Calculated properties

HfRhPt in P63/mmc
functional: r2SCAN
density of states at the Fermi level: 0.56 per eV per atom

LaNi2Ga4 in Pnma, #62
functional: r2SCAN
density of states at the Fermi level: 0.36 per eV per atom

ZrBe in Cmcm
functional: r2SCAN
density of states at the Fermi level: 0.72 per eV per atom

NbNi9In2 in P4/mmm, #123
functional: r2SCAN
density of states at the Fermi level: 0.54 per eV per atom